Computed values

compound & symmetry & system & theory & remark & result \\
\hline
a Si dangling bond (backed by three Si) near the interface of Si2N2O on Si(001) & - & 1.0 Å into the Si from interface 2, total charge 0, reaction: Si-H + H2O → Si-OH + H2 & HSE06 & one path at one site in one model; not checked against measurements & forward energy barrier 1.24 eV; reverse energy barrier 1.19 eV; energy of reaction (final minus initial state) 0.04 eV \\
amorphous InGaZnO4 & - & O atom (bonded to 3 In and 1 Zn at 2.06 to 2.20 Å), defect-free, quenched sample 3 & LAK on r²SCAN geometries & such values missed their lab check; a learned potential made the glass & ¹⁷O quadrupolar coupling constant C_Q 1.83 MHz \\
unsupported (001) nanosheet comprising 6 cationic layers of orthorhombic Pca21-Hf$_{0.5}$Zr$_{0.5}$O$_{2}$ & - & polar axis along c, alternating Hf/Zr layers, uptake of 4 H$_{2}$O per 26 Å² on each face, face polarity labels taken from the as-cut slab & r²SCAN+rVV10 & this method missed its lab check; the film left that phase as it relaxed, and what it became depends on the search; rough, as the bare film leaves this phase & integral adsorption energy per H$_{2}$O, starting from the uncovered film (negative for exothermic uptake) -1.210 eV \\
gas-phase dissociative electron attachment e⁻ + TiCp(NH2)2 → TiCp(NH2)⁻ + NH2 & - & - & r²SCAN-D4//ωB97X-D3(BJ) & not checked against measurements; a ground state's spin is unsure & thermodynamic energy threshold E$_{thr}$ at 0 K 3.77 eV \\
methylated a-SiO$_{2}$ (SiOCH model) with 2.8 Si-CH$_{3}$ and 1.4 OH per nm² & - & NH3 adsorbed on a full inhibitor layer of acetic acid (bound by AcOH + OH* → C2H3O2* + H2O; 0.7 per nm²), 1.45 nm² surface unit cell, gas-phase pressure of 10 Pa & transition-state theory on rev-vdW-DF2//r²SCAN+rVV10 & r2SCAN+rVV10 missed its lab check on layers' densities and losses; one patch of a glass that a learned potential made; the slab may have a lower form & log10 of the equilibrium fractional coverage by the intact molecule at 250 °C, ignoring reactions -10.2 \\
isolated system of one neutral magnesium atom and one neutral germanium atom & - & most stable electronic state found, plus sign indicates excess positive charge on the Ge side & scalar-relativistic r²SCAN & - & μ at 1.1 Å separation -1.25 D; μ at 1.2 Å separation -1.47 D; μ at 1.3 Å separation -1.72 D; μ at 1.4 Å separation -2.03 D; μ at 1.5 Å separation -1.03 D; μ at 1.6 Å separation -1.42 D \\
Si(001)-(2×1):Cl surface, apart from the reacting sites & - & reaction C2H4(g) → C2H4* (addition to dangling bonds; one C atom bonds to each site) at the two atoms of one dimer (bare Ge and bare Ge), 2.36 nm² supercell & transition-state theory on rev-vdW-DF2//r²SCAN+rVV10 & r2SCAN+rVV10 missed its lab check on barriers & common logarithm of the barrier-crossing frequency per free site, in s⁻¹, from the gas at 1 Torr and 600 °C 4.5; common logarithm of the barrier-crossing frequency per free site, in s⁻¹, from the gas at 1 Torr and 800 °C 4.0; common logarithm of the barrier-crossing frequency per free site, in s⁻¹, from the gas at 1 Torr and 1000 °C 3.7; log10 k$_{ads}$→TS (k in s⁻¹) at 400 °C 10.4; log10 k$_{ads}$→TS (k in s⁻¹) at 600 °C 10.8; log10 k$_{ads}$→TS (k in s⁻¹) at 800 °C 11.1 \\
PdGa$_{5}$ & I4/mcm & r²SCAN geometry & PBEsol & - & G/A (ballistic) across (001) 0.586 ×10¹⁵ S/m²; G/A (ballistic) across (100) 0.323 ×10¹⁵ S/m²; G/A (ballistic) across (110) 0.315 ×10¹⁵ S/m²; G/A (ballistic) across (101) 0.433 ×10¹⁵ S/m²; G/A (ballistic) across (111) 0.399 ×10¹⁵ S/m² \\